Computed values

Palladium on the copper site in Bi3Hf2Cu (space group P-4m2) (site fraction 1/4) was studied in HSE06 hybrid DFT (remark: doubtful: it includes the strain energy of another functional's geometry), where its substitutional energy equals -1.02 eV. Indium on the zinc site (site 1 of 3) in Zn4PdCa2Si3 (space group P-4m2) (site fraction 1/12) was studied in SevenNet-l3i5 (machine-learned potential), where its substitutional energy equals 0.64 eV. Platinum on the palladium site (8-fold site) in Al4Pd3Y2Mg (space group P-4m2) (site fraction 1/12) was studied in r2SCAN meta-GGA, where its substitutional energy equals -0.76 eV. Within DFT (PBEsol), zinc on the gallium site in Al2GaZr (space group I4/mmm) (site fraction 1/9) (remark: doubtful) is found to have a substitutional energy of 0.75 eV. Rhenium on the tin site in alpha-tin monosulfide (space group Pnma) (site fraction 1/16) was studied in TM (remark: doubtful: it includes the strain energy of another functional's geometry), where its substitutional energy equals 3.94 eV. Lithium on the gold site in In3CuAu2Y2Ca (space group Cm) (site fraction 1/6) was studied in SOGGA11 (remark: doubtful: it includes the strain energy of another functional's geometry), where its substitutional energy equals 1.21 eV. In substituting for Al in BaCaCuAl (space group R3m) (1 in 7) was studied in PET-OMat-S (machine-learned potential), where its substitutional energy equals -0.27 eV. Gallium on the aluminum site (site 1 of 3) in Al4Zn3La2Mg (space group C222) (site fraction 1/12) was studied in r2SCAN+SOC (remark: doubtful: it includes the strain energy of another functional's geometry), where its substitutional energy equals -0.08 eV. Lead on the germanium site in A15 Cr3Ge (site fraction 1/8) was studied in SevenNet-l3i5 (machine-learned potential), where its substitutional energy equals 2.89 eV. Within r2SCAN+SOC, lead on the indium site (9-fold site) in In5Ag (space group I4/mcm) (site fraction 1/20) (remark: doubtful: it includes the strain energy of another functional's geometry) is found to have a substitutional energy of 0.25 eV. Mercury on the silver site in AlAgSiSe4 (space group I-4) (site fraction 1/5) was studied in r2SCAN+rVV10, where its substitutional energy equals 1.34 eV. Within r2SCAN+rVV10, Ta substituting for Ti in ZrTiMoCu (space group F-43m) (1 in 8) is found to have a substitutional energy of 0.30 eV. Within r2SCAN+rVV10, Y substituting for Sr (site 3 of 3) in SrSiO3 (space group P-1) (1 in 6) is found to have a substitutional energy of 1.38 eV. Aluminum on the zinc site in Zn3BeS4 (space group P-43m) (site fraction 1/12) was studied in DFT-LDA (remark: doubtful: it includes the strain energy of another functional's geometry), where its substitutional energy equals 1.31 eV. Br substituting for Te (site 2 of 5) in Sb4STe5 (space group Pm) (1 in 20) was studied in rVV10 (remark: doubtful), where its substitutional energy equals -0.85 eV. S substituting for N (next to 6 Nb) in HfTa2Nb3N6 (space group P-6m2) (1 in 24) was studied in HSE06 hybrid DFT, where its substitutional energy equals 3.22 eV. Te substituting for S in CdZnSSe (space group P-4m2) (1 in 8) was studied in PET-OMAD-S (machine-learned potential), where its substitutional energy equals 0.88 eV. Within DFT-LDA, Pt substituting for Pd in PdSe2 (space group P21/c) (1 in 12) (remark: doubtful: it includes the strain energy of another functional's geometry) is found to have a substitutional energy of 0.26 eV. Ga substituting for Cd (site 5 of 7) in Cd7STe6 (space group R3m) (1 in 21) was studied in r2SCAN meta-GGA (remark: doubtful), where its substitutional energy equals 1.02 eV. Within r2SCAN+rVV10, Cl substituting for O in Ca6Mg2O (space group Fm-3m) (1 in 4) is found to have a substitutional energy of 2.67 eV. Within HSE06 hybrid DFT, Te substituting for Sn in LiNbO3-type ZnSnO3 (space group R3c) (1 in 8) is found to have a substitutional energy of 3.43 eV. Mercury on the cadmium site (site 3 of 8) in ordered CdS0.25Se0.75 (space group P3m1) (site fraction 1/24) was studied in r2SCAN+rVV10, where its substitutional energy equals 1.04 eV. Within PET-OMat-S (machine-learned potential), zinc on the iron site in tau4-Al3FeSi2 (space group Pbcn) (site fraction 1/4) is found to have a substitutional energy of 3.11 eV. Tungsten on the vanadium site (site 4 of 4) in RhV15 (space group Pm-3m) (site fraction 1/30) was studied in DFT (PBEsol), where its substitutional energy equals -0.04 eV. Magnesium on the aluminum site (next to 4 As) in Al2In3As4Sb (space group C2) (site fraction 1/6) was studied in DFT (PBEsol), where its substitutional energy equals 0.29 eV. Aluminum on the cobalt site (next to 4 B, 2 Co and 9 Fe) in NiCo4Fe3B4 (space group Amm2) (site fraction 1/12) was studied in HSE06 hybrid DFT (remark: doubtful: the cell isn't fully relaxed), where its substitutional energy equals 0.39 eV. Boron on the carbon site (site 2 of 6) in V2TiTa3C6 (space group P3m1) (site fraction 1/24) was studied in DFT (PBEsol) (remark: doubtful: the cell isn't fully relaxed), where its substitutional energy equals 0.57 eV. Manganese on the titanium site in AlGaNbTi (space group Pmmm) (site fraction 1/8) was studied in HSE06 hybrid DFT (remark: doubtful), where its substitutional energy equals 0.85 eV. Antimony on the aluminum site in Cu2Sb-type manganese aluminum germanide (site fraction 1/8) was studied in r2SCAN+rVV10, where its substitutional energy equals 1.67 eV. Silicon on the gallium site (8-fold site) in Ga3Co4Mg (space group R-3m) (site fraction 1/12) was studied in MACE-MPA-0 (machine-learned potential), where its substitutional energy equals -0.67 eV. Within HSE06 hybrid DFT, Si substituting for Al in B2 CoAl (space group Pm-3m) (1 in 16) is found to have a substitutional energy of 0.51 eV. Within PET-OMAD-S (machine-learned potential), gallium on the indium site in InAg3Mg4 (space group P4/mmm) (site fraction 1/4) is found to have a substitutional energy of -0.09 eV.